Simulation summary

(111) surface of silicon with every outermost atom terminated by a single hydrogen atom, etch step (*Si)3SiCl + H2O(g) → (*Si)2SiCl(OH) + *SiH (H2O breaking the Si-Si back bond), 1.15 nm² cell by HSE06-D3(BJ)//r²SCAN+rVV10 with a CCSD(T) cluster correction (remark: not checked against measurements) => E_ads of the reactant (negative if bound) -0.14 eV, ΔE (separated reactants → product) 0.15 eV
α-cristobalite SiO₂(101) surface with 4.9 single silanols/nm², etch step (*O)3SnF + HCl(g) → (*O)2SnClF···*OH (HCl adding across the Sn-O back bond; Sn in place of the reacting Si atom), 1.63 nm² cell by rev-vdW-DF2//r²SCAN+rVV10 (remark: not checked against measurements) => E_ads of the reactant (negative if bound) -0.47 eV, ΔE (separated reactants → product) -0.96 eV, ΔE_rxn (separated reactants → product, best site found) -1.13 eV